amorphous InGaZnO4 of low density (5.24 g/cm³), O atom (bonded to 2 In, 1 Ga and 1 Zn; 3.39 Å from the defect) at interstitial H (charge -1; as a hydroxyl; nearest metals Zn at 2.7 Å, In at 2.7 Å, Ga at 3.0 Å, Ga at 3.1 Å and In at 3.2 Å) / HSE06 on r2SCAN geometries (remark: such values missed their lab check; a learned potential made the glass; metals trap two of the electrons, and in HSE06 such forms are almost never as stable as charge +1; includes a lasting rearrangement of the glass) / ¹⁷O quadrupole coupling C_Q (eQV_zz/h): -2.15 MHz
polar orthorhombic (Pca21) HfO2 with Sr on 3.12% of the cation sites and compensating vacancies on 1.56% of the O sites, (111) film at +3% biaxial strain, one quasi-random Hf31SrO63 cell, single domain, axis 1 the long one and 3 along the polarization as counted from fluorite / r2SCAN+rVV10 (remark: not checked against measurements) / elastic constant C44: 76 GPa / elastic constant C55: 46 GPa / elastic constant C66: 90 GPa
O-doped rock-salt (Fm3̄m) Al₀.₈₃Sc₀.₁₇N with 6.25% O on the anion sublattice and 2.08% charge-compensating vacancies on the cation sublattice, stress-free, one quasi-random Al39Sc8N45O3 cell / r2SCAN+rVV10 / Al effective coordination number: 5.9 / average bond length of Al: 2.036 Å / Sc effective coordination number: 5.9 / average bond length of Sc: 2.137 Å / N effective coordination number: 5.8 / average bond length of N: 2.050 Å
intermediate in the aqueous cleavage of the Si-Cl bond of SiCl(OH)2-Cl by F⁻, 3 further explicit waters, etchant at 1 mol/L, associative path; at this point: adduct / ωB97M-V/SMD//B3LYP-D4 / Wiberg bond index (WBI) for the Si-Cl bond to the departing group: 0.53 / IAO-derived charge of the silicon center: 1.71 e / IAO atomic charge on the departing Cl atom: -0.59 e / Si–F Wiberg index for the newly created bond: 0.59